First-principles data

rev-vdW-DF2 predicts that CHCHCHCHC adsorbed on Ru(0001) has a net Bader charge on the adsorbate of -0.90 e, a work function change on adsorption (one adsorbate per 1.02 nm²) of -0.72 eV and a highest harmonic wavenumber of the adsorbate of 3064 cm-1.
rev-vdW-DF2 predicts that RhCl adsorbed on Rh(211) with an Cl precoverage of 3.7 nm⁻² (lateral cell area: 1.07 nm²) has a net Bader charge on the adsorbate of -0.17 e, a work function change on adsorption of -0.05 eV and a highest harmonic wavenumber of the adsorbate of 240 cm-1.
rev-vdW-DF2 predicts that cyclo[CH2CH2CHCHCH] adsorbed on Si-terminated C49-TiSi2(021) (axes a < c < b) has a net Bader charge on the adsorbate of -0.64 e, a work function change on adsorption (one adsorbate per 1.36 nm²) of -0.52 eV and a highest harmonic wavenumber of the adsorbate of 3111 cm-1.
r²SCAN+rVV10 gives BuPO3H2 adsorbed on bare Cu2O(111) (coverage 0.81 per nm², intact) a net Bader charge on the adsorbate of 0.01 e and a vacuum level shift on adsorption of -0.57 eV.
r²SCAN+rVV10 predicts that RuCp2 adsorbed on dried amorphous SiO2, with strained, exposed Si and 1.4 free OH per nm² (coverage 0.69 × 10¹⁴ cm⁻², molecular state) (remark: one small patch, and a learned potential made the glass; the surface is metastable, as it has a lower form) has a net Bader charge on the adsorbate of 0.04 e and a vacuum level shift on adsorption of -0.20 eV.
r²SCAN+rVV10 gives BH₃ at the mono-H-terminated Si(111) surface, one H per topmost Si (coverage 0.87 × 10¹⁴ cm⁻², molecular state) a net Bader charge on the adsorbate of -0.02 e and a vacuum level shift on adsorption of 0.33 eV.
rev-vdW-DF2 gives the CCHCCHCO/Ir(111) adsorption system a net Bader charge on the adsorbate of -0.71 e, a work function change on adsorption (one adsorbate per 1.03 nm²) of -0.21 eV and a highest harmonic wavenumber of the adsorbate of 3037 cm-1.
r²SCAN+rVV10 predicts that the NO/anatase TiO₂(101) adsorption system with a bare substrate (coverage 0.86 × 10¹⁴ cm⁻², molecular state) has a net Bader charge on the adsorbate of 0.03 e, a vacuum level shift on adsorption of -0.25 eV and a magnitude of the adsorbate's Hirshfeld spin moment of 0.91 μB.
rev-vdW-DF2 gives the CH₃C(O)NC/Cu(111) adsorption system a net Bader charge on the adsorbate of -0.64 e, a work function change on adsorption (one adsorbate per 0.9 nm²) of -0.67 eV and a highest harmonic wavenumber of the adsorbate of 3066 cm-1.
rev-vdW-DF2 gives Cl adatom on Mo(321) precovered with 7.2 Cl atoms per nm² (lateral cell area: 1.11 nm²) a net Bader charge on the adsorbate of -0.54 e, a work function change on adsorption of 0.16 eV and a highest harmonic wavenumber of the adsorbate of 267 cm-1.
rev-vdW-DF2 gives CH3CCCCH2 adsorbed on Co/Si-terminated CoSi2(110) a net Bader charge on the adsorbate of -1.99 e, a work function change on adsorption (one adsorbate per 1.21 nm²) of -0.41 eV and a highest harmonic wavenumber of the adsorbate of 3008 cm-1.
rev-vdW-DF2 predicts that adsorbed Mo(PF₃)₂ on silicon-terminated MoSi₂(101̄1) (hexagonal polymorph) has a net Bader charge on the adsorbate of 0.01 e, a work function change on adsorption (one adsorbate per 1.07 nm²) of 0.35 eV and a highest harmonic wavenumber of the adsorbate of 838 cm-1.